Calculated properties

| crystal | symmetry | system | theory | equilibrium volume V0 (GGA-PBE) [Å³ per atom] | formation energy (DFT-PBE) [eV per atom] |
|---|---|---|---|---|---|
| Hf9S | P-6m2 | compare: mixture | PBE | 21.71 | -0.284 |
| Ba3MoO6 | P21/c | compare: mixture | PBE | 17.17 | -2.556 |